[PBEsol] Cd2HgZnTe4 in P-42m, Mn substituting for Zn, 1 in 4: substitution energy = 0.9 eV
[rev-vdW-DF2] Ni2Zn2Ge(10-10) surface in P-3m1, film thickness 13.6 Å: work function Φ = 4.6 eV
[r2SCAN] Y2Rh3Si in R-3m, neutral B at an interstitial site (B(i)), 24 atoms/cell: largest displacement of a host atom = 0.609 angstrom
[HSE03] TiPd3Zn2(101) surface in P4/mmm, film thickness 11.0 Å: calculated energy gap = 0.0 eV
[PBEsol] Y6Al2C(111) surface in Fm-3m, film thickness 5.5 Å: calculated energy gap = 0.0 eV
[LDA] ordered AlP0.2Sb0.8(100) surface in I-4, film thickness 19.0 Å: EA = 4.6 eV
[r2SCAN] Ca2Pb4Te2Se3S in Pmmm: volume per atom = 30 Å3/atom
[PBEsol] Zn4SeSTe2 in I-4: formation enthalpy = -0.5 eV per atom
[r2SCAN] MgMn2Cl6 in C2/m, sheet, 2 layers (remark: not the ground state): EA = 3.9 eV
[HISS] CoCu3Al6(11-20) surface in P3m1, film thickness 6.1 Å: calculated energy gap = 0.0 eV
[r2SCAN] YPo in Fm-3m: mean density of states in a window of roughly ±0.4 eV centred on E_F = 0.671 states/eV per atom
[B1WC] Mg2ZnO3 in Ama2, substitutional S on the O site (SO) (site 1 of 3), 1-in-12 replacement: calculated max. energy gap near E_F = 3.146 eV, calculated electronic gap between occupied and empty levels = 3.146 eV